Calculated properties

compound & case & method & remark & result \\
\hline
gas-phase DEA channel IrH(PF3)2 + e⁻ → IrH(PF3) + PF3⁻ & - & PBE0-D3(BJ)//ωB97X-D3(BJ) & not checked against measurements & minimum energy thermochemically required for the reaction at 0 K 2.30 eV \\
AlMe3 adsorbed on fluorinated α-Al2O3(0001), with 5.1 terminal F and 5.1 bridging F per nm² & coverage 0.73 per nm², reacted: split into AlC2H6 (on F) and CH3 (on Al), 1 Al-C bond opened & ωB97M-V//r²SCAN+rVV10 & not checked against measurements; counts from the monomer, though the vapour can be largely dimers; other products may be lower & reactive adsorption energy relative to the gas-phase molecule (negative = exothermic) -2.39 eV \\